Simulation summary

When Co on the vanadium site in tetragonal VIr (substitution level 1/16) is calculated with r2SCAN meta-GGA, the cell parameter a is 2.734 angstrom, the c lattice constant is 3.634 angstrom, the average distance from the impurity site to the 12 nearest atoms is 2.646 angstrom and the ΔV_atom/V_atom is -0.435 %.
We ran HSE06 hybrid DFT on N substituting for O in KAlC2O6 (R-3) (4.17% N) and found that its cell parameter a is 4.710 angstrom, its c lattice constant is 18.11 angstrom, its avg. dopant–NN distance is 1.307 angstrom and its ΔV_atom/V_atom is 0.774 %.
We ran DFT (PBEsol) on Hf3TaRu2 (P4/mmm) and found that its cell parameter a is 3.205 angstrom and its c lattice constant is 10.20 angstrom.
When Zn on the Al site in NbCo4Al (F-43m) (substitution level 1/4) is calculated with r2SCAN meta-GGA, the cell parameter a is 6.687 angstrom, the average distance from the impurity site to the 16 nearest atoms is 2.791 angstrom and the ΔV_atom/V_atom is -0.092 %.